Simulation summary

Crystal  Space group  Case  Functional  Result
Pt3Fe2Mo  P4/mmm  -1.6% biaxial strain parallel to (001)  EAM (force field)  average volume per atom 13.7 Å³ per atom
Al4YLaCa2Si4  C2/m  -  SOGGA11  electronic density of states near the Fermi level (within about 0.4 eV) 0.424 states/eV per atom
CoMn3W2  R-3m  keeping the Nb2Mn3Co lattice  DFT-PBEsol  589 nm reflectivity 62.40 %; real refractive index (589 nm) 3.210; imaginary part of the refractive index at 589 nm 4.053; real refractive index (193 nm) 0.974; imaginary part of the refractive index at 193 nm 2.558
AgCs5As2  R-3m  -  DFT-HSE06  calculated energy gap 1.28 eV